Calculated properties

When TiSi(010) surface (space group Cmmm) (t$_{film}$ = 8.4 Å) is calculated with PET-OMAD-S (machine-learned potential), the surface energy σ is 1.27 J m⁻². When the (001) surface of gamma-SnF2 (space group P41212) (10.2 Å film) is calculated with DFT-PBEsol, the E$_{vac}$ − E$_{VBM}$ is 5.45 eV. We ran LAK on the P$_\text{Sn}$ defect in ordered Ge$_{0.875}$Sn$_{0.125}$ (space group P3m1) (substitution level 1/4) (remark: doubtful: it includes the strain energy of another functional's geometry) and found that its substitution energy is 0.29 eV. We ran HSE06@PBE on SbPbAsO$_{6}$(11$\bar{2}$0) surface (space group P312) (t$_{film}$ = 5.2 Å) and found that its E$_{vac}$ − E$_{VBM}$ is 7.85 eV. When Zn$_{2}$SiGeAs$_{4}$ (space group I$\bar{4}$) is calculated with DFT-PBEsol, the speed of sound (shear waves, polycrystal) is 2.890 km/s, the Debye characteristic temperature from elastic data is 342.0 K and the mixing energy relative to ZnGeAs$_{2}$ and ZnSiAs$_{2}$ in the I$\bar{4}$2d structure is 0.242 meV atom⁻¹. When CoAg$_{2}$Sn$_{2}$ (space group P$\bar{6}$m2) is calculated with DFT-PBE (remark: doubtful: it includes the strain energy of another functional's geometry), the E$_{f}$ is 0.13 eV atom⁻¹. When Cd$_{3}$S$_{2}$Se(11$\bar{2}$0) surface (space group P3m1) (t$_{film}$ = 8.5 Å) is calculated with DFT-PBE, the E$_{vac}$ − E$_{VBM}$ is 5.90 eV. We ran SevenNet-0 (machine-learned potential) on the C$_\text{N}$ defect (next to 4 In, 1 Sc and 1 Y) in YScInN$_{3}$ (space group I4mm) (substitution level 1/15) and found that its substitution energy is 1.73 eV. We ran PBE+D4 on theta-Al$_{2}$Cu (space group I4/mcm) and found that its N(E) within ~0.2 eV of E$_{F}$ is 0.344 states/eV per atom. We ran rSCAN on a nanosheet of Ga$_{3}$TeSe$_{2}$ and found that its electron affinity χ is 3.95 eV. When CoAg (space group P4/mmm) is calculated with r2SCAN+rVV10, the net magnetization is 0.93 μB/atom. We ran AM05 on KLaZrTiO$_{6}$ (space group I$\bar{4}$) (remark: doubtful: the cell and its end members may not have kept one structure) and found that its mixing energy relative to KLaZr$_{2}$O$_{6}$ and KLaTi$_{2}$O$_{6}$ in the I$\bar{4}$2m structure is 11.56 meV atom⁻¹. We ran SevenNet-0 (machine-learned potential) on HfTi2Ni3Sn3 (space group Imm2) and found that its E$_{f}$ is -0.56 eV atom⁻¹. We ran DFT (LDA) on a nanosheet of CdPbO$_{2}$ (space group P4mm) (layer number N = 1) (remark: doubtful) and found that its E$_{vac}$ − E$_{VBM}$ is 4.03 eV. We ran DFT-PBEsol on substitutional vanadium on the Mo site in ordered W$_{0.5}$Mo$_{0.5}$O$_{3}$ (space group P4cc) (substitution level 1/4) (remark: doubtful) and found that its calculated largest eigenvalue gap in the neighborhood of the Fermi level is 0.351 eV. We ran DFT (r2SCAN) on YSc$_{4}$N$_{5}$(001) surface (space group I4/m) (t$_{film}$ = 9.1 Å) and found that its average nearest-neighbor distance is 2.215 Å, its separation of the film's two opposite outermost atomic planes is 7.113 Å and its shortest interatomic contact is 2.189 Å.